Calculated properties

Task: estimate the HSE result for Tc on Hf's site in monoclinic HfO2 (space group P21/c) (net spin 0 μB at charge +3 and 1 μB at charge +2).
Answer: configuration coordinate displacement ΔQ for the +3/+2 transition 2.22 amu^½ Å and maximum displacement of any atom between the q = +3 and q = +2 geometries 0.15 Å

Task: estimate the rev-vdW-DF2//r2SCAN+rVV10 result for the reaction N-H* + Hf(NEt2)4 → N-Hf(NEt2)3* + HNEt2 (first ligand exchange) on β-Si3N4(0001), surface coverage 6.0 NH2 nm⁻² and 6.0 NH nm⁻² (surface cell area 1.50 nm²) (remark: not checked against measurements; includes a rearrangement after desorption).
Answer: E_des (product) -0.66 eV

Q: What does GGA-PBEsol give for the band of the symmetric Si-O stretch of O bonded to two Si (mixed with the symmetric Si-C stretch of CH3 bonded to Si; rock of CH3 bonded to Si; one mode per cell) at the reacting site after the step O-H* + SiMe2(NMe2)2 → O-SiMe2(NMe2)* + HNMe2 on OH-terminated α-cristobalite SiO2(101) with 4.9 single Si-OH groups per nm² (1.6 nm² supercell) (remark: not checked against measurements; the product may have lower forms; less sure, as it couples to atoms that were held; rough, from few k-points)?
A: The IIR per cell (in-plane, x + y) is 56 km/mol.

Q: What does transition-state theory on optB88-vdW//r2SCAN+rVV10 give for the reaction Ru(EtCp)2 → C14H17Ru* + H* (by C-H scission; Ru(EtCp)2 = bis(ethylcyclopentadienyl)ruthenium) at a full inhibitor layer of trimethoxy(propyl)silane (bound by Si(nPr)(OMe)3 → SiC6H15O3* + ½ H2; 1.9 per nm²), less one molecule per cell, on clean (0001) facet of Ru (1.57 nm² supercell, gas pressure 10 Pa) (remark: not checked against measurements; assumes that the H is carried off; with estimated vibrations)?
A: The log10(net TOF / s⁻¹) at 150 °C, without competing reactions is 4.2, the log10(net TOF / s⁻¹) at 250 °C, without competing reactions is 4.1 and the log10(net TOF / s⁻¹) at 350 °C, without competing reactions is 4.1.

Task: estimate the HSE06 on r2SCAN+rVV10 geometries result for 2H-WS2 (P63/mmc) with As on 6.25% of the S sites (2.3×10²¹ cm⁻³) (bulk layered crystal, periodic array of neutral dopants, at the undoped r2SCAN+rVV10 lattice, no spin-orbit coupling) (remark: not checked against measurements).
Answer: energy of the conduction valley at 0.25 of the way from K to H relative to the band edge (undoped host) 0.125 eV and change on doping in the energy of the conduction valley at 0.25 of the way from K to H relative to the band edge 0.060 eV

Task: estimate the r²SCAN result for interfacial Mg in the Cu(111)/Si3N4(0001) coincidence interface (beta polymorph of Si3N4) (one impurity atom per 0.50 nm², near-coincidence match of 9:1 surface cells, in-plane rotation 0°, misfit accommodated by straining Si3N4 -0.3% and -0.3%) (remark: not checked against measurements; an idealized interface, with no sites tried inside the Si3N4; the conductor would break within itself first; the fracture surfaces are metastable).
Answer: free-surface segregation energy in copper, solute on the Cu fracture surface, referenced to a bulk substitutional site (negative if bound) -0.84 eV

Q: What does LAK ΔSCF on r2SCAN geometries give for a W atom (bonded to 1 O at 2.05 Å and 10 W at 2.64 to 3.14 Å; in the electrode's outer plane) in a stack of monoclinic HfO2(010) between W(110) electrodes with 5.6 more O per nm² (remark: atoms' shifts narrowly missed their lab check; one small model of the interface)?
A: The BE(W 4f7/2) from the Fermi level after calibration against a single measured line is 30.99 eV and the W 4f BE shift vs. the electrode-interior average is -0.16 eV.

Task: estimate the ωB97X-D3(BJ) result for gaseous MoF4Cl⁺ (singlet, cation of: chlorotetrafluoromolybdenum).
Answer: Hirshfeld charge q(Mo) 1.22 e, Hirshfeld charge per F atom -0.10 e and Hirshfeld charge q(Cl) 0.19 e

Task: estimate the LAK on r2SCAN geometries result for a Ga atom (neighbours O at 1.82, 1.86 and 1.90 Å; nearest metal Ga at 2.94 Å; 4.78 Å from the defect) with the most spin in its sphere at an O vacancy holding one H (charge 0; as H on metal; the missing O was bonded to 3 Ga; nearest metals Ga at 1.8 Å, Ga at 1.8 Å, Ga at 1.9 Å, Ga at 3.1 Å and Ga at 3.7 Å) in amorphous Ga2O3 (remark: not checked against measurements; a learned potential made the glass; the isotropic part lacks core polarization; this form is never the stable one in HSE06).
Answer: ⁶⁹Ga isotropic hyperfine coupling constant 2517 MHz, ⁶⁹Ga principal HFCC (smallest in magnitude) 2436 MHz, gallium-69 principal hyperfine parameter A of intermediate magnitude 2438 MHz and principal ⁶⁹Ga hyperfine coupling constant of largest magnitude 2677 MHz

Task: estimate the LAK on r2SCAN geometries result for a Ga atom (bonded to 5 O at 1.89 to 2.12 Å) in amorphous Ga-Zn oxide (Ga:Zn = 1:2) (defect-free, quenched sample 1) (remark: such values missed their lab check; a learned potential made the glass).
Answer: NQCC C_Q for Ga-71 -23.8 MHz

Q: What does LAK give for Be12 W1 (space group I4/mmm) (DFT-r2SCAN optimised crystal structure)?
A: The areal ballistic conductance for transport normal to the (001) plane is 0.380 ×10¹⁵ S/m², the areal ballistic conductance for transport normal to the (100) plane is 0.264 ×10¹⁵ S/m², the areal ballistic conductance for transport normal to the (110) plane is 0.278 ×10¹⁵ S/m², the areal ballistic conductance for transport normal to the (101) plane is 0.354 ×10¹⁵ S/m² and the areal ballistic conductance for transport normal to the (111) plane is 0.339 ×10¹⁵ S/m².

Task: estimate the a collision-limit estimate on r2SCAN-D4//PBE0-D3(BJ) result for the gas-phase reaction Ga(SiH3)Cl2 → Ga(SiH3)Cl + Cl (remark: not checked against measurements).
Answer: log10(k∞,max/s⁻¹) at 200 °C -28.8, log10(k∞,max/s⁻¹) at 300 °C -20.9 and log10(k∞,max/s⁻¹) at 400 °C -15.3

Q: What does binary-encounter-Bethe (BEB) theory on Hartree-Fock orbitals with an ωB97M-V threshold give for gaseous PtBr(CO)2 (name: bromodicarbonylplatinum) (remark: not checked against measurements; Hartree-Fock's electronic state may differ from DFT's)?
A: The peak total electron-impact ionisation cross-section is 14.0 Å² and the peak position of the electron-impact ionization cross section is 80 eV.

Task: estimate the r²SCAN result for Cu substituting for Al at the unstable stacking fault for 1/6[11-2] slip on (111) in Al (space group Fm-3m) (remark: not checked against measurements).
Answer: ΔE_seg (site adjacent to the fault plane, nearest position, negative = segregation favored) -0.007 eV, segregation energy at the lowest-energy site near the fault (negative = bound) -0.015 eV and Δγ per 1% of sites (dilute random solution estimate) 0.6 mJ/m²

Task: estimate the ωB97M-V/C-PCM//B3LYP-D4 result for Si–Si bond oxidation by H2O2 in the presence of HF in water (Si(OH)3-SiH3 cluster model of Si) (3 further explicit waters, etchant at 1 mol/L, its parts already together, an alternative to the lowest path found, multistep oxidation) (remark: this method missed its lab check).
Answer: overall free-energy barrier ΔG‡ (25 °C, largest climb from the reactants or any earlier minimum) 104.1 kJ mol⁻¹

Q: What does optB88-vdW//rev-vdW-DF2 give for the reaction of adsorbed MoO2F2 with adsorbed B to give adsorbed MoO2F and adsorbed BF on Mo(110) pre-covered with 23.2 B atoms per nm² (1.12 nm² surface supercell) (remark: the same calculation in rev-vdW-DF2 missed its lab check on clean surfaces' barriers)?
A: The reaction barrier referenced to the separately adsorbed reactants is 0.50 eV.

Task: estimate the optB88-vdW//rev-vdW-DF2 result for H2* + F* → HF* + H* on Rh(111) (remark: the same calculation in rev-vdW-DF2 missed its lab check).
Answer: reaction barrier referenced to the separately adsorbed reactants 0.19 eV

Task: estimate the RPBE//rev-vdW-DF2 result for SiF2CH3 adsorbed on Si-terminated Mo3Si(110) (remark: the same calculation in rev-vdW-DF2 missed its lab check).
Answer: formation energy referenced to gas-phase CH4, SiH4, HF and H2 -2.11 eV

Task: estimate the HSE06 on r2SCAN geometries result for an In atom (bonded to 6 O; 2.65 Å from the defect) at interstitial H (charge +1; as a hydroxyl; nearest metals In at 2.6 Å, In at 2.7 Å, In at 2.7 Å, In at 2.8 Å and In at 3.0 Å) in amorphous In-Zn oxide (In:Zn = 5:1) (remark: such values missed their lab check, which had only other elements; a learned potential made the glass).
Answer: ¹¹⁵In quadrupolar coupling constant C_Q -92 MHz

Q: What does r²SCAN give for C-doped SiGe (F-43m, 7.3×10²⁰ cm⁻³, 3.12% of Si sites substituted) (ordered alloy host at its undoped r2SCAN lattice constants, with a periodic neutral impurity array) (remark: not checked against measurements)?
A: The mean Δa/a0 (free cell) is -0.511 %, the dopant lattice expansion coefficient β = (Δa/a)/N is -6.98 Å^3 and the calculated band gap change due to dopant-induced lattice strain alone is -0.024 eV.

Task: estimate the B2GP-PLYP-D3(BJ)//ωB97X-D3(BJ) result for electron-impact ion-pair formation from gas-phase SiOClBr giving SiClBr⁺ and O⁻ (remark: not checked against measurements).
Answer: thermochemical threshold Eth(0 K) 13.40 eV

Task: estimate the rev-vdW-DF2//r2SCAN+rVV10 result for OH/H2O-terminated GaN(0001) (3:1, one ligand on every top Ga) after HF adsorption at 1.0 nm⁻² (surface unit cell of 1.05 nm²) (remark: the polar slab has an unscreened field; the starting surface has a lower form).
Answer: vacuum potential energy step change from the unmodified surface, relative to the deep-slab potential 0.11 eV

Task: estimate the r²SCAN result for polar orthorhombic (Pca21) ZrO2 with Y on 6.25% of the cation sites and compensating vacancies on 1.56% of the O sites ((111) film at +1% biaxial strain, one quasi-random Zr30Y2O63 cell, uniform polarization reversal through the tetragonal structure) (remark: not checked against measurements).
Answer: switching barrier Eb 27.4 meV per formula unit, end-point energy difference of the switching path (final minus initial) at fixed dopant arrangement 12.6 meV per formula unit and ½ΔP on switching, c-axis component 43.6 μC cm⁻²

Q: What does rev-vdW-DF2 give for Ti adatom on a freestanding 2H-WS2 monolayer (remark: such values missed their lab check)?
A: The ε(1+/2+) − Ev is -0.18 eV, the Ec − ε(1+/2+) is 2.04 eV and the vacuum-referenced (+2/+1) charge transition level is -6.11 eV.